{"compound": "the gas-phase dissociative ionization e⁻ + Nb(NtBu)(NEt2)3 → Nb(NEt2)3⁺ (rearranged) + NtBu + 2 e⁻", "method": "B2GP-PLYP-D3(BJ)//ωB97X-D3(BJ)", "remark": "not checked against measurements", "thermochemical threshold energy at 0 K [eV]": 10.78}
{"compound": "electron-induced dipolar dissociation of gaseous C₂F₅Br into CF₂Br⁺ and CF₃⁻", "system": "parent molecule: bromopentafluoroethane", "method": "PBE0-D3(BJ)//ωB97X-D3(BJ)", "remark": "not checked against measurements", "thermochemical threshold energy at 0 K [eV]": 10.59}
{"compound": "the gas-phase dissociative electron attachment e⁻ + GeCl3(NHMe) → GeCl3 + NHMe⁻", "method": "ωB97M-V//ωB97X-D3(BJ)", "remark": "not checked against measurements", "thermochemical threshold energy at 0 K [eV]": 2.90}
{"compound": "gas-phase dissociative ionization e⁻ + BCl2(NEtMe) → BCl(NEtMe) + Cl⁺ + 2 e⁻", "method": "CCSD(T)//ωB97X-D3(BJ)", "remark": "not checked against measurements", "thermochemical threshold energy at 0 K [eV]": 18.03}
{"compound": "electron-attachment-induced fragmentation of gaseous W(PF₃) into PF₃⁻ and a neutral tungsten atom", "method": "ωB97M-V//ωB97X-D3(BJ)", "remark": "not checked against measurements; includes a large, rough spin-orbit shift; a ground state's spin is unsure", "thermochemical threshold energy at 0 K [eV]": 1.15}
{"compound": "polar dissociation of an isolated ScCl₂(SH) molecule to ScCl(SH)⁺ and Cl⁻ by electron impact", "method": "ωB97M-V//ωB97X-D3(BJ)", "remark": "not checked against measurements", "thermochemical threshold energy at 0 K [eV]": 8.48}
{"compound": "electron-impact cracking of SiHBr₂I gas to SiBr₂I⁺ + H + 2e⁻", "method": "B2GP-PLYP-D3(BJ)//ωB97X-D3(BJ)", "remark": "not checked against measurements", "thermochemical threshold energy at 0 K [eV]": 10.96}
{"compound": "dissociative electron ionisation of an isolated RuOBr molecule giving neutral RuO, Br⁺ and 2 outgoing electrons", "method": "r²SCAN-D4//ωB97X-D3(BJ)", "remark": "not checked against measurements; a ground state's spin is unsure", "thermochemical threshold energy at 0 K [eV]": 15.03}
{"compound": "dissociative electron ionisation of an isolated TiCl₂(NH₂) molecule giving neutral TiCl(NH₂), Cl⁺ and 2 outgoing electrons", "method": "B2GP-PLYP-D3(BJ)//ωB97X-D3(BJ)", "remark": "not checked against measurements", "thermochemical threshold energy at 0 K [eV]": 17.74}
{"compound": "ionizing electron–MnI(CO)₅ collision producing MnI(CO)₄ + CO⁺ + 2e in the gas phase", "method": "r²SCAN-D4//ωB97X-D3(BJ)", "remark": "not checked against measurements", "thermochemical threshold energy at 0 K [eV]": 15.27}
{"compound": "ionizing electron–La(CF₃)₂ collision producing La(CF₃) + CF₃⁺ + 2e in the gas phase", "method": "B2GP-PLYP-D3(BJ)//ωB97X-D3(BJ)", "remark": "not checked against measurements; the neutral has a lower form", "thermochemical threshold energy at 0 K [eV]": 12.41}
{"compound": "the gas-phase dissociative electron attachment e⁻ + Pt(MeCp)Me3 → PtMe3⁻ + MeCp", "method": "PBE0-D3(BJ)//ωB97X-D3(BJ)", "remark": "not checked against measurements", "thermochemical threshold energy at 0 K [eV]": 1.29}
{"compound": "polar dissociation of an isolated TiClBr₃ molecule to TiClBr₂⁺ and Br⁻ by electron impact", "method": "ωB97M-V//ωB97X-D3(BJ)", "remark": "not checked against measurements", "thermochemical threshold energy at 0 K [eV]": 8.63}
{"compound": "gas-phase dissociative ionization e⁻ + Hdmpd → CH3C(CH)CH3⁺ (rearranged) + CH3CCH2 + 2 e⁻", "system": "parent molecule: 2,4-dimethyl-1,3-pentadiene", "method": "B2GP-PLYP-D3(BJ)//ωB97X-D3(BJ)", "remark": "this method's mean absolute error is over its lab check's limit", "thermochemical threshold energy at 0 K [eV]": 11.73}
{"compound": "gas-phase dissociative ionization e⁻ + SnMeCl2 → SnCl2 + CH3⁺ + 2 e⁻", "method": "CCSD(T)//ωB97X-D3(BJ)", "remark": "not checked against measurements", "thermochemical threshold energy at 0 K [eV]": 10.73}
{"compound": "electron-impact cracking of RuI(CO)₂ gas to Ru(CO)₂⁺ + I + 2e⁻", "method": "CCSD(T)//ωB97X-D3(BJ)", "remark": "not checked against measurements", "thermochemical threshold energy at 0 K [eV]": 10.32}